Calculated properties

MVS predicts that Pt₂CuAl [P4/mmm] has an electronic density of states near the Fermi level (within about 0.4 eV) of 0.212 states/eV per atom.